rearranged form of amorphous InGaZnO4 with OH, then modified (OH replaced by Br: 5.2 per nm²), recoil ejection of GaBr from the surface, kick along the outward normal to the group GaBr as a whole with ligands that it shared with its neighbours, which has 4 Ga-O and 1 Br-In bonds to the surface and whose Ga lies 2.33 Å below the highest atom, 1.16 nm² cell at 0 K, one trajectory after a recoil of 16.91 eV, the departing fragment being the kicked atoms with any ligands that hung on them, less any that have broken away
functional: r2SCAN molecular dynamics
remark: a learned potential made the glass
kinetic energy of the leaving fragment in the normal direction, t = 98.8 fs: 4.80 eV
kinetic energy of the leaving fragment in the normal direction, t = 119.8 fs: 4.01 eV
kinetic energy of the leaving fragment in the normal direction, t = 143.8 fs: 2.90 eV
kinetic energy of the leaving fragment in the normal direction, t = 170.14 fs: 2.37 eV
kinetic energy of the leaving fragment in the normal direction, t = 206.33 fs: 1.04 eV
kinetic energy of the leaving fragment in the normal direction, t = 258.88 fs: 0.62 eV

surface of amorphous HfO2, initially bare, where 0.8 O per nm² are each replaced by 2 Br, recoil ejection of HfBr from the surface, kick along the outward normal to the group HfBr as a whole with ligands that it shared with its neighbours, which has 5 Hf-O and 1 Br-Hf bonds to the surface and whose Hf lies 1.65 Å below the highest atom, 1.19 nm² cell at 0 K, one trajectory after a recoil of 20.77 eV, the departing fragment being the kicked atoms with any ligands that hung on them, less any that have broken away
functional: r2SCAN molecular dynamics
remark: a learned potential made the glass
kinetic energy of the leaving fragment in the normal direction, t = 119.21 fs: 5.34 eV
kinetic energy of the leaving fragment in the normal direction, t = 145.34 fs: 4.58 eV
kinetic energy of the leaving fragment in the normal direction, t = 172.34 fs: 3.77 eV
kinetic energy of the leaving fragment in the normal direction, t = 205.34 fs: 2.12 eV
kinetic energy of the leaving fragment in the normal direction, t = 249.28 fs: 1.80 eV
kinetic energy of the leaving fragment in the normal direction, t = 291.28 fs: 1.68 eV

Ru(0001), with a full layer of H in fcc hollows, recoil ejection of RuH from the surface, kick along the outward normal to the group RuH as a whole with ligands that it shared with its neighbours, which has 9 Ru-Ru, 2 Ru-H and 2 H-Ru bonds to the surface and whose Ru lies 1.04 Å below the highest atom, 1.01 nm² cell at 0 K, one trajectory after a recoil of 8.631 eV, the departing fragment being the kicked atoms with any ligands that hung on them, less any that have broken away
functional: r2SCAN molecular dynamics
kinetic energy of the leaving fragment in the normal direction, t = 140.86 fs: 0.73 eV
kinetic energy of the leaving fragment in the normal direction, t = 187.72 fs: 0.53 eV